Formula, Symmetry, System, Functional, Remark, Calculated smallest direct gap [eV]
monoclinic PbSn3O4, Cm, -, GW (G0W0 from PBE), -, 1.862
monoclinic SnCl4, P2/c, +1.6% biaxial strain in the (001) plane, r2SCAN+D3(BJ), -, 2.938
LaYLu2O6, Pm, "+2% uniaxial strain along [100], other dimensions held", DFT (r2SCAN), -, 4.044
rhombohedral SnGeO3, R32, -, HSE06@PBE, -, 1.419
Cd2SSe, -, sheet, DFT (LDA), doubtful: the gap is so narrow that the bands may be crossed or inverted, 1.737
SrCuF3, P2/m, -, HSE06+D3(BJ), -, 4.526
W2Se3S, -, ultrathin sheet, optB88-vdW, -, 1.587
tetragonal Fe2Ge3, P-4c2, -, DFT (PBE), doubtful: the gap is so narrow that the bands may be crossed or inverted, 0.142